Calculations on *BH2I → *BH2 + *I over Mo(111) with harmonic transition-state theory on optB88-vdW//rev-vdW-DF2 (remark: the same calculation in rev-vdW-DF2 missed its lab check on barriers; no saddle was found on the path; a reactant or product has no intact minimum) yield a log10 of the backward rate constant in s⁻¹ (300 °C, per site at unit coverages) of -17.8.
Calculations on a C atom (bonded to 3 H and N; one of 8 alike) of intact adsorbed Hf(NMe2)4 on clean a-InGaZnO4 slab (coverage 0.86 × 10¹⁴ cm⁻²) with HSE06 ΔSCF on r2SCAN+rVV10 geometries (remark: its lab check passed, but had no case like this; one small patch, and a learned potential made the glass; partly dissociated, with a bond stretched by over 18%) yield a core-level C 1s binding energy (from the vacuum level of the adsorbate-free surface, calibrated to one measured line) of 291.56 eV.
With r2SCAN+rVV10, we obtain for Gd/Nb co-doped tetragonal ZrO2 (P42/nmc) with 12.5% Gd and 12.5% Nb on the cation sites (0 GPa, Zr24Gd4Nb4O64 quasirandom supercell, single configuration) (remark: not checked against measurements) a Hill bulk modulus of 193 GPa and a Hill shear modulus of 60 GPa.
With DFT (r2SCAN), we obtain for the Ga_i defect in sapphire (aluminium oxide) (at the lowest point of the migration energy curve) (remark: a rival form or path lies close; not checked against measurements) a relaxation volume (charge +1, Fermi level at the valence band top) of 22.7 Å³ and a relaxation volume (charge +1, Fermi level at the conduction band bottom) of 30.7 Å³.
With hybrid DFT (HSE06), we obtain for the H_N defect in wurtzite aluminum nitride in P63mc (in the q = +2 charge state) an on-site force constant of H (softest direction) of 2.7 eV/Å², an on-site force constant of H (intermediate direction) of 3.1 eV/Å² and an on-site force constant of H (stiffest direction) of 3.1 eV/Å².
With ωB97M-V//ωB97X-D3(BJ), we obtain for the gas-phase dissociation AlH(OSiMe3)⁻ → AlH + OSiMe3⁻ (remark: not checked against measurements) a dissociation energy at 0 K of 2.51 eV.
Calculations on the reaction [C2H5S]* + HfCp(NMe2)3 → NMe2* + [C2H5S]Hf(C5H5)(NMe2)2 (HfCp(NMe2)3 = (cyclopentadienyl)tris(dimethylamido)hafnium) at a full inhibitor layer of ethanethiol (bound by EtSH → C2H5S* + ½ H2; 6.1 per nm²), less one molecule per cell, on W(110) (clean surface) (lateral cell area: 1.48 nm²) with r2SCAN+rVV10 (remark: not checked against measurements; from a constrained structure, not a true saddle) yield a transition-state energy (relative to the separated reactants) of 1.85 eV and an activation barrier (from the adsorbed state) of 2.46 eV.
Calculations on gaseous Zn(EtCp)2 (name: bis(ethylcyclopentadienyl)zinc) with ωB97M-V//ωB97X-D3(BJ) yield a C 2p share of the orbital emptied by vertical ionization of 96 % and a root-mean-square radius of the orbital emptied by vertical ionization of 2.0 Å.
With r2SCAN+rVV10, we obtain for Br2 adsorbed on the clean anatase TiO2(101) surface (molecular adsorption, coverage 0.86 nm⁻²) a net Bader charge on the adsorbate of 0.04 e and a vacuum level shift on adsorption of -0.27 eV.
Calculations on gaseous Al(CF3)Cl2 (name: dichloro(trifluoromethyl)aluminium) with ωB97M-V//ωB97X-D3(BJ) yield a vertical ionization energy of 11.81 eV and an adiabatic ionization energy of 10.55 eV.
Calculations on the reaction H2* → 2 H* on Al-terminated θ-CuAl2(001) precovered with 9.6 Cl per nm² (simulation cell of 1.46 nm² in the surface plane) with harmonic transition-state theory on RPBE//rev-vdW-DF2 (remark: the layer has a lower arrangement that the search missed; the saddle has no imaginary mode on a rigid slab; the surface itself rearranges; may include a further rebuilding of the surface; DFT didn't follow the whole path) yield a log10 of the reaction probability per collision from the gas (300 °C, if the layer doesn't block it) of -11.8.
With LAK on r2SCAN geometries, we obtain for a Zn atom (bonded to 4 O; 2.53 Å from the defect) at interstitial H (charge -1; as a hydroxyl; nearest metals Ga at 2.3 Å, Zn at 2.4 Å, Zn at 2.5 Å, Zn at 2.5 Å and In at 3.1 Å) in amorphous In-Ga-Zn-O (In:Ga:Zn = 1:1:2) (remark: such values missed their lab check; a learned potential made the glass; it may ionize in a larger cell; metals trap two of the electrons, and in HSE06 such forms are almost never as stable as charge +1; the sign means little, as η is near 1) a quadrupole coupling C_Q of ⁶⁷Zn of 35.8 MHz.
Calculations on a Ga atom (bonded to 4 O; 3.62 Å from the defect) at an O vacancy holding two H (charge +2; as one H on metal and a hydroxyl; the missing O was bonded to 3 Ga; nearest metals Ga at 1.8 Å, Ga at 1.8 Å, Ga at 2.6 Å, Ga at 3.1 Å and Ga at 3.5 Å) in amorphous Ga2O3 with DFT (r2SCAN) (remark: such values missed their lab check; a learned potential made the glass) yield a quadrupole coupling C_Q of ⁷¹Ga of -13.5 MHz and a field-gradient asymmetry η of 0.77.
With LAK + Boltzmann transport with a constant mean free path, we obtain for GaIrLi2 in F-43m (r²SCAN geometry) (remark: the same calculation in r2SCAN missed its lab check; the mean Hall coefficient's sign depends on the scattering that is assumed) an ordinary weak-field Hall coefficient at 295 K (negative if electron-like) of -0.456 ×10⁻¹⁰ m³/C.
Calculations on solid In(hfac)3 (molecular crystal, space group P21/c, 4 formula units per primitive cell, hypothetical packing copied from the Cr analogue) with r2SCAN+rVV10//rev-vdW-DF2 (remark: the same calculation in rev-vdW-DF2 missed its lab check on differences between like compounds) yield a static sublimation energy (no vibrations) of 154.6 kJ/mol and a sublimation enthalpy at 298 K (estimated as the static energy minus 2RT) of 149.7 kJ/mol.
Calculations on the N_O defect in monoclinic hafnium dioxide in P21/c (q = +4, 3-coordinate O site, point group C1) with HSE06 at r2SCAN's lattice yield a mean distance from N to 2 O neighbours (for the defect's N) of 1.345 Å.
With r2SCAN+rVV10, we obtain for the etch step HBr(g) → Br (on 1 Ir) + H (on 1 O) (HBr splitting its H-Br bond, starting over Ir and O) on Ir(111), with a quarter layer of O in fcc hollows (2×2) (lateral cell area of 1.02 nm²) a zero-point correction to the adsorption energy before reaction of 0.03 eV and a zero-point correction to the reaction energy (from the separated reactants to the product) of 0.14 eV.
Calculations on an isolated Al⁰–Ca⁰ atom pair (energetically most favorable electronic state identified) with scalar-relativistic r2SCAN yield an energy of the next electron configuration found above the lowest (1.4 Å apart) of 0.44 eV, an energy of the next electron configuration found above the lowest (1.5 Å apart) of 0.36 eV, an energy of the next electron configuration found above the lowest (1.6 Å apart) of 0.22 eV, an energy of the next electron configuration found above the lowest (1.8 Å apart) of 0.14 eV, an energy of the next electron configuration found above the lowest (2 Å apart) of 0.57 eV and an energy of the next electron configuration found above the lowest (2.4 Å apart) of 0.67 eV.
Calculations on the reaction O-[C5H13O2Si]* + MoO2Cl2 → O-MoOCl2(O[C5H13O2Si])* at a full inhibitor layer of trimethoxy(propyl)silane (bound by Si(nPr)(OMe)3 + H* → SiC5H13O2* + CH4O; 1.6 per nm²) on amorphous Ta2O5 with 4.7 OH per nm² (1.27 nm² cell, gas at 10 Pa) with transition-state theory on optB88-vdW//r2SCAN+rVV10 (remark: not checked against measurements; one patch of a glass that a learned potential made; the slab has a lower form; with estimated vibrations) yield a log10 of the rate constant of the reaction from the adsorbed state in s⁻¹ (400 °C) of 2.6.
With r2SCAN+rVV10, we obtain for wurtzite AlN with B on 16.7% of the cation sites ((0001) film at +1% biaxial strain, one quasi-random Al40B8N48 cell, lowest unconstrained path found for polarization reversal in 48 formula units) a volume per cation site (at the transition state) of 19.71 Å³, a c/a ratio (at the transition state) of 1.607 and a computed band gap (at the transition state) of 4.27 eV.
With ωB97M-V//ωB97X-D3(BJ), we obtain for the gas-phase dissociation SnH2I⁺ → SnH2 + I⁺ (remark: not checked against measurements) a dissociation energy at 0 K of 4.41 eV.
With r2SCAN+rVV10, we obtain for the reaction Ru(EtCp)2 → C14H17Ru* + H* (by C-H scission; Ru(EtCp)2 = bis(ethylcyclopentadienyl)ruthenium) at a full inhibitor layer of methoxytrimethylsilane (bound by SiMe3(OMe) → SiC4H11O* + ½ H2; 2.5 per nm²), less one molecule per cell, on Ru(0001) (clean surface) (lateral cell area: 1.57 nm²) a Bader charge of the reacting Ru atom at the transition state of 0.08 e, a Bader charge of the reacting C atom at the transition state of -0.24 e and a Bader charge of the reacting H atom at the transition state of 0.02 e.
Calculations on substitutional Nb on the Sc site at a superlattice intrinsic stacking fault on the (111) plane in scandium trialuminide in Pm-3m (rigid-body shift (1/3)[-1-12]) with DFT (r2SCAN) yield a Bader charge of Nb (on the site nearest the fault plane) of -0.11 e, a distance from Nb to its nearest atom (on the site nearest the fault plane) of 2.828 Å, a Bader charge of Nb (far from the fault) of -0.15 e, a distance from Nb to its nearest atom (far from the fault) of 2.863 Å and a relaxation volume (far from the fault) of -7.0 Å³.
Calculations on AuGaLi2 in F-43m (r²SCAN geometry) with PBEsol + Boltzmann transport with a constant relaxation time (remark: the same calculation in r2SCAN missed its lab check on Hall coefficients for a constant mean free path) yield an ordinary weak-field Hall coefficient at 295 K (negative if electron-like) of 1.06 ×10⁻¹⁰ m³/C.
Calculations on AlH(CH3)F* → AlH(CH3)* + F* on the Al-terminated RuAl(100) surface with r2SCAN+rVV10//rev-vdW-DF2 (remark: this method puts whole depositions too far uphill) yield a reaction energy (each species adsorbed separately) of 0.98 eV.
Calculations on the reaction Mo((CH3)3CN)2(N(CH3)2)* → Mo((CH3)3CN)2* + N(CH3)2* on Si-terminated tetragonal MoSi2(112) with rev-vdW-DF2 (remark: this method missed its lab check; the barrier may be too low, as DFT didn't follow the whole path) yield an activation barrier from the adsorbed reactant of 0.38 eV.
With RPBE + transition-state theory with r2SCAN vibrations, we obtain for zirconium disilicide in Cmcm (Zr-rich by 0.2 at.%) (remark: the same calculation in r2SCAN missed its lab check on diffusion in compounds; a lower path may exist) a Arrhenius activation energy at 300 °C of the net-transport (not tracer) diffusivity of Si (along c) of 0.34 eV, a log10 of the net-transport (not tracer) diffusivity of Si in cm²/s at 100 °C (along c) of -9.4, a log10 of the net-transport (not tracer) diffusivity of Si in cm²/s at 300 °C (along c) of -7.8 and a log10 of the net-transport (not tracer) diffusivity of Si in cm²/s at 400 °C (along c) of -7.4.
Calculations on the reaction Si-O + NH3 → Si-NH2 + H-O of one molecule with one Si-O bond in amorphous Al2SiO5 (at one 1.57 Å bond picked as typical, with the attacked Si bonded to 4 O, and the leaving O to 1 Si and 1 Al at an angle of 162° to the bond, with the molecule beside it, before it reacts) with r2SCAN+rVV10 (remark: a learned potential made the glass; other bonds change too) yield a Bader charge of the attacked Si of 3.22 e, a Bader charge of the leaving O of -1.64 e, a Bader charge of the molecule's N of -1.39 e and a Bader charge of the transferred H of 0.51 e.
With r2SCAN + a Boltzmann size-effect model, we obtain for L1₂-ordered AgPt3 (J ⟂ [10-1] within the (111) surface plane, single crystal, Fuchs-Sondheimer-type diffuse surfaces with p = 0) (remark: not checked against measurements; its bulk resistivity comes from a calculation that missed its lab check) a thin-film resistivity at 295 K (5 nm thick) of 14.1 μΩ cm, a thin-film resistivity at 295 K (10 nm thick) of 11.9 μΩ cm and a thin-film resistivity at 295 K (20 nm thick) of 10.6 μΩ cm.
With PBEsol on r2SCAN geometries, we obtain for the mean line of the regular O atoms 3 to 5.5 Å from the metal in the orthorhombic Hf0.5Zr0.5O2 in a stack of slab of orthorhombic Hf0.5Zr0.5O2 between the (001) faces of two tungsten electrodes (remark: one small model of the interface) a standard deviation over atoms of the initial-state O 1s shift of 0.35 eV.
With PW6B95-D3(BJ)//ωB97X-D3(BJ), we obtain for the gas-phase reaction RuCp2 + SiF(OSiH3)3 → RuCpF + Si(OSiH3)3(cyclo[CHCHCHCHCH]) (second reactant: a molecular model of a fluoride; surface modeled: silica) (remark: not checked against measurements) a reaction enthalpy at 298 K of 376.6 kJ/mol.
With rev-vdW-DF2, we obtain for HF on β-Mo2N(001) with both Mo and N atoms in the terminating layer (remark: this method missed its lab check) an adsorption energy (negative if bound) of -0.49 eV.